Calculations on vacancies created by randomly removing Ni atoms in NiSi2 [No. 225] (concentration 17% on the nickel sublattice, 5.8 per 100 sites overall) with r2SCAN on PBEsol geometries yield an approximate percentage of the projected density of states at E_F on Ni atoms of 60 % and an approximate percentage of the projected density of states at E_F on Si atoms of 40 %. With r2SCAN on PBEsol geometries, we obtain for vacancies created by randomly removing Si atoms in TiSi2 [No. 70] (concentration 9% on the silicon sublattice, 6.2 per 100 sites overall) an approximate percentage of the projected density of states at E_F on Ti atoms of 83 % and an approximate percentage of the projected density of states at E_F on Si atoms of 17 %. Calculations on randomly distributed Ti_Si substitutional defects in TiSi [No. 62] (concentration 24% on the silicon sublattice, 12.0 per 100 sites overall) with r2SCAN on PBEsol geometries (remark: run without spin, though such a defect may be magnetic; the lattice partly rebuilt itself on relaxing; a cell changed shape, which a film might not allow) yield an approximate percentage of the projected density of states at E_F on Ti atoms of 98 % and an approximate percentage of the projected density of states at E_F on Si atoms of 2 %. With r2SCAN on PBEsol geometries, we obtain for H atoms dispersed at random in the lattice interstices of Ru [No. 194] (3.1 defects per 100 lattice sites) an approximate percentage of the projected density of states at E_F on Ru atoms of 100 % and an approximate percentage of the projected density of states at E_F on H atoms of 0.0 %.